Calculated properties

When Cd substituting for Sn in Zr5Sn3 (space group P63/mcm) (1 in 12) is calculated with DFT-r2SCAN, the substitutional energy is 1.57 eV.

We ran DFT-PBEsol on Zn substituting for Ge (4-fold site) in YPt2Ge2 (space group Cmme) (1 in 12) and found that its substitutional energy is 0.00 eV.

We ran DFT-r2SCAN on P at the N position (PN) (3-fold site) in Zr3N4 (zirconium(IV) nitride) (space group R-3m) (1 out of 28) and found that its substitutional energy is 1.89 eV.

We ran MACE-MPA-0 (machine-learned potential) on As substituting for O (site 1 of 2) in Sr2AlNbO6 (space group I4/m) (1 in 24) and found that its substitutional energy is 8.12 eV.

When Ag substituting for Ni in RuPt2NiAl4 (space group I4/mmm) (1 in 4) is calculated with MACE-MPA-0 (machine-learned potential), the substitutional energy is 1.17 eV.

We ran r2SCAN+SOC on Ag substituting for Ir in Ca2La2Ir (space group P2/m) (1 in 6) (remark: doubtful: it includes the strain energy of another functional's geometry) and found that its substitutional energy is 1.90 eV.

We ran SevenNet-l3i5 (machine-learned potential) on Ag at the Cu position (AgCu) in Bi3CuLa5 (space group P6_3/mcm) (1 out of 4) and found that its substitutional energy is -0.12 eV.

When Sc substituting for Hf in HfPdSn (space group P63mc) (1 in 12) is calculated with DFT-HSE06, the substitutional energy is -0.77 eV.

When F at the O position (F_{O}) in VBaO2H (space group Pmmm) (1 out of 12) is calculated with DFT-r2SCAN (remark: doubtful: it includes the strain energy of another functional's geometry), the substitutional energy is -0.47 eV.

We ran DFT-PBEsol on Pb at the Ag position (PbAg) (next to 5 Ag and 5 Sc) in Ag3AuSc2 (space group P4mm) (1 out of 12) and found that its substitutional energy is 0.35 eV.

When Mn at the Ta position (MnTa) (next to 6 Ir, 5 Si and 4 Ta) in Ir4Ta3ZrSi4 (space group Pm) (1 out of 6) is calculated with DFT-PBEsol, the substitutional energy is 1.56 eV.

When Ti substituting for V in VTaO4 (space group I-4m2) (1 in 5) is calculated with r2SCAN+rVV10, the substitutional energy is -1.89 eV.

We ran BEEF-vdW on Sn at the Ga position (SnGa) in GaZnMn2 (space group P4/mmm) (1 out of 8) (remark: doubtful: it includes the strain energy of another functional's geometry) and found that its substitutional energy is 0.88 eV.

When Zn at the Ga position (ZnGa) in SnGa2Au5La (space group P4/mmm) (1 out of 8) is calculated with SCAN+rVV10 (remark: doubtful: it includes the strain energy of another functional's geometry), the substitutional energy is 0.32 eV.

When Bi at the Ge position (BiGe) (site 2 of 3) in IrGe4 (space group P3_121) (1 out of 24) is calculated with DFT (LDA) (remark: doubtful: it includes the strain energy of another functional's geometry), the substitutional energy is 0.74 eV.

We ran AM05 on Sn substituting for Si (3-fold site) in La2CuSi2 (space group C2/m) (1 in 12) (remark: doubtful: it includes the strain energy of another functional's geometry) and found that its substitutional energy is 0.53 eV.

We ran PET-OMat-S (machine-learned potential) on Hf substituting for Zr in MgZrAu6 (space group C2/m) (1 in 4) and found that its substitutional energy is 0.11 eV.

When Si substituting for Pd in TaPd2 (space group Immm) (1 in 18) is calculated with DFT-r2SCAN, the substitutional energy is 0.27 eV.

When Ta substituting for Hf in Hf2TiNbSi8 (space group C222) (1 in 8) is calculated with DFT-r2SCAN, the substitutional energy is 0.04 eV.

When S at the Se position (SSe) in ordered MgSe0.5Te0.5 (space group R3m) (1 out of 16) is calculated with DFT-HSE06, the substitutional energy is -0.09 eV.

We ran DFT-HSE06 on Bi at the Sn position (BiSn) in SnMnAg2S4 (space group I-4) (1 out of 4) (remark: doubtful: it includes the strain energy of another functional's geometry) and found that its substitutional energy is 1.71 eV.

We ran PET-MAD-S 1.6 (machine-learned potential) on F at the B position (FB) (site 3 of 3) in ω-tungsten diboride (1 out of 32) and found that its substitutional energy is 1.73 eV.

We ran DFT-PBEsol on Hg at the Zn position (HgZn) in Zn4Cu4Au (space group I4/mmm) (1 out of 12) and found that its substitutional energy is 0.70 eV.

When Sc at the Hf position (ScHf) in HfSi2 (hafnium disilicide) (space group C2/c) (1 out of 10) is calculated with PET-OMat-S (machine-learned potential), the substitutional energy is -0.08 eV.

When Y substituting for Ba in Ba2LuTaO6 (space group Fm-3m) (1 in 8) is calculated with DFT-PBEsol, the substitutional energy is 1.42 eV.

We ran DFT-r2SCAN on Au at the Pb position (AuPb) (next to 5 Se and 1 Te) in ordered PbSe0.4Te0.6 (space group Fmmm) (1 out of 15) (remark: doubtful) and found that its substitutional energy is 2.04 eV.

When Ni at the Fe position (NiFe) in TlFe2S2 (space group I4/mmm) (1 out of 10) is calculated with PET-OMat-S (machine-learned potential), the substitutional energy is 0.21 eV.

We ran DFT (LDA) on Re at the Pb position (RePb) in PbO (lead(II) oxide) (space group P4/nmm) (1 out of 16) and found that its substitutional energy is 2.48 eV.

We ran DFT-r2SCAN on Si at the Ge position (SiGe) in Cu2GeS3 (copper germanium sulfide) (space group Cmc2_1) (1 out of 6) and found that its substitutional energy is -0.86 eV.

We ran rev-vdW-DF2 on O at the N position (ON) in PdBaN (space group P4_2/mmc) (1 out of 8) (remark: doubtful: it includes the strain energy of another functional's geometry) and found that its substitutional energy is -2.88 eV.

When K at the Na position (KNa) (site 4 of 4) in MgNa4Ge2Se6 (space group C2) (1 out of 8) is calculated with DFT-r2SCAN, the substitutional energy is 0.02 eV.

We ran SevenNet-l3i5 (machine-learned potential) on Si at the O position (SiO) in pyrite-type tin dioxide (1 out of 16) and found that its substitutional energy is 5.01 eV.